DFT results

At the DD-r2SCAN level, zirconium replacing cadmium ($\mathrm{Zr_{Cd}}$) in zinc-blende CdTe [F-43m] (μ$_{tot}$(q = +2) = 0 μB, μ$_{tot}$(q = +1) = 1 μB) shows a trap level E$_{t}$ − E$_{v}$ (2+/1+) of 0.95 eV and a trap depth E$_{c}$ − E$_{t}$ (2+/1+) of 0.85 eV.
At the DD-r2SCAN level, Li on C's site in C [Fd-3m] (net spin 1 μB at charge -2 and 0 μB at charge -3) (remark: an unsure charge correction) shows a trap level E$_{t}$ − E$_{v}$ (2-/3-) of 4.44 eV and a trap depth E$_{c}$ − E$_{t}$ (2-/3-) of 1.15 eV.
At the DD-RSH-CAM level, an arsenic interstitial ($\mathrm{As_{i}}$) in Al$_{7}$BN$_{8}$ [Cm] (ordered alloy) (remark: a lower state may be missing; this method missed its lab check) shows a trap level E$_{t}$ − E$_{v}$ (3+/1+) of 2.62 eV, a trap depth E$_{c}$ − E$_{t}$ (3+/1+) of 3.28 eV, a trap level E$_{t}$ − E$_{v}$ (1+/1-) of 3.94 eV, a trap depth E$_{c}$ − E$_{t}$ (1+/1-) of 1.96 eV, a trap level E$_{t}$ − E$_{v}$ (1-/3-) of 4.71 eV and a trap depth E$_{c}$ − E$_{t}$ (1-/3-) of 1.18 eV.
At the r²SCAN level, the lanthanum–nitrogen complex ($\mathrm{La_{Hf}}$–$\mathrm{N_{O}}$) in HfZrO$_{4}$ [Pc] (alloy with ordered site occupancies, energetically preferred defect structure taken separately for each charge) (remark: the pair may not be bound; its two charges lie on unlike sites or axes; not checked against measurements) shows a trap level E$_{t}$ − E$_{v}$ (0/2-) of 1.52 eV, a d(E$_{T}$ − E$_{V}$)/dp, 0/-2 level of 12 meV/GPa and a d[E$_{C}$ − ε(0/-2)]/dP of 1 meV/GPa.
According to DD-RSH-CAM, a tungsten interstitial ($\mathrm{W_{i}}$) in rhombohedral perovskite LaAlO$_{3}$ (remark: a lower state may be missing; spin-orbit coupling matters here, and is left out; less sure for a partly filled d or f shell; r2SCAN misplaces the host's 4f levels; a charge may not be stable; the host's gap may be too wide; this method missed its lab check) has a trap level E$_{t}$ − E$_{v}$ (1+/0) of 5.23 eV, a trap depth E$_{c}$ − E$_{t}$ (1+/0) of 1.19 eV, a trap level E$_{t}$ − E$_{v}$ (0/1-) of 5.45 eV, a trap depth E$_{c}$ − E$_{t}$ (0/1-) of 0.97 eV, a trap level E$_{t}$ − E$_{v}$ (1-/2-) of 6.41 eV and a trap depth E$_{c}$ − E$_{t}$ (1-/2-) of 0.01 eV.
According to HSE, the arsenic–carbon complex ($\mathrm{As_{Si}}$–$\mathrm{C_{i}}$) in 4H-SiC [P6$_{3}$mc] (most favourable atomic arrangement for each defect charge) (remark: the spin is unsure; the pair may not be bound; its two charges lie on unlike sites or axes; not checked against measurements) has a trap level E$_{t}$ − E$_{v}$ (1+/0) of 1.69 eV, a d(E$_{T}$ − E$_{V}$)/dp, +1/0 level of -8 meV/GPa and a d[E$_{C}$ − ε(+1/0)]/dP of 11 meV/GPa.
At the HSE level, interstitial Al in Zn4SeS3 [P-43m] (an ordered alloy) (remark: a lower state may be missing; the host's gap may be too narrow; the guest may have taken a host atom's site; this method missed its lab check) shows a trap level E$_{t}$ − E$_{v}$ (3+/1+) of 1.76 eV, a trap depth E$_{c}$ − E$_{t}$ (3+/1+) of 1.27 eV, a trap level E$_{t}$ − E$_{v}$ (1+/1-) of 2.89 eV and a trap depth E$_{c}$ − E$_{t}$ (1+/1-) of 0.14 eV.
At the HSE06 + a hydrogenic model with r2SCAN's band mass level, a potassium interstitial ($\mathrm{K_{i}}$) in MgZnO$_{2}$ [Pmc2$_{1}$] (ordered alloy) (remark: a lower state may be missing; the host's gap may be too narrow; this method missed its lab check) shows a trap level E$_{t}$ − E$_{v}$ (1+/0) of 3.78 eV and a trap depth E$_{c}$ − E$_{t}$ (1+/0) of 0.08 eV.